{"formula": "Sc₅RhAu₄", "sg": "No. 123", "xc": "DFT (r2SCAN)", "DOS at EF with SOC [per eV per atom]": 0.62}
{"formula": "Ta₃Cu₃N", "sg": "No. 227", "xc": "DFT (r2SCAN)", "DOS at EF with SOC [per eV per atom]": 0.53, "binding energy per atom relative to free atoms (SOC included) [eV/atom]": 5.99}
{"formula": "Sr5Ca2Sn3N2", "sg": "Cmmm", "xc": "DFT (r2SCAN)", "DOS at EF with SOC [per eV per atom]": 0.15}
{"formula": "Ca2MgIr4Ga3", "sg": "P-4m2", "xc": "DFT (r2SCAN)", "DOS at EF with SOC [per eV per atom]": 0.33}